Fe3WO6 [Ia-3] / r2SCAN+U / formation energy: -1.66 eV/atom
Zr3O(11-22) [P6222] / DFT (r2SCAN) / surface energy: 1.93 J/m2
SnMoSe5 [P3] / r2SCAN+rVV10 / density: 6.03 g/cm³ / energy above competing phases: 103 meV/atom / cohesive energy: 3.69 eV/atom
BiCuInSe4 [P21/m] / r2SCAN+rVV10 / formation energy: -0.37 eV/atom
PrCuO3 [R-3c] / hybrid DFT (HSE06) (remark: 4f levels left out) / calculated least direct gap: 2.36 eV
RhZn3As3 [P1] / r2SCAN+rVV10 / density: 6.66 g/cm³ / energy above competing phases: 85 meV/atom / cohesive energy: 3.13 eV/atom / states at Fermi level: 0.10 per eV per atom
CaFe2O3 [Pmmn] / r2SCAN+U / formation energy: -2.02 eV/atom
In2SiTe5 [P42/m] / r2SCAN+rVV10 / formation energy: -0.27 eV/atom